When LaAlO3 [I4/mcm] is calculated with DFT (PBEsol), the directional harmonic mean hole mass ⟨1/mh*⟩⁻¹ is 1.363 mₑ.

When Ba2Bi2O2Se3 [C2/m] (+1.5% uniaxial strain along [010], other dimensions held) is calculated with DFT (PBE), the directional harmonic mean hole mass ⟨1/mh*⟩⁻¹ is 0.433 mₑ.

When ordered Sc0.25Al0.75N [Cm] is calculated with DFT (PBE), the directional harmonic mean hole mass ⟨1/mh*⟩⁻¹ is 2.987 mₑ.

When ZrSn3S8 [R-3m] (+0.75% biaxial strain in the (0001) plane) is calculated with DFT (PBEsol), the directional harmonic mean hole mass ⟨1/mh*⟩⁻¹ is 0.993 mₑ.

When Cs3ZnCl5 [I4/mcm] (uniaxial [110] strain of +1.5%) is calculated with DFT (PBE) (remark: doubtful), the directional harmonic mean hole mass ⟨1/mh*⟩⁻¹ is 2.236 mₑ.

When SnSSe [P-3m1] ((0001) biaxial strain, ε = +1%) is calculated with r²SCAN+rVV10, the directional harmonic mean hole mass ⟨1/mh*⟩⁻¹ is 0.626 mₑ.

When 8H-SiC [P63mc] (-0.8% biaxial strain in the (0001) plane) is calculated with DFT (PBE), the directional harmonic mean hole mass ⟨1/mh*⟩⁻¹ is 0.713 mₑ, the ΔE vs. the undeformed cell is 2.894 meV/atom and the mean in-plane stress σ∥ (positive = tensile) is -4.779 GPa. In the lab, unstrained SiC (alpha, wurtzite, P63mc) shows a hole mass of 1 m_e (300 K).

When ordered Sn0.5Ge0.5S0.25Se0.75 [Pm] ((001) biaxial strain, ε = +3%) is calculated with rVV10, the directional harmonic mean hole mass ⟨1/mh*⟩⁻¹ is 0.759 mₑ, the ΔE vs. the undeformed cell is 10.09 meV/atom and the mean in-plane stress σ∥ (positive = tensile) is 1.887 GPa.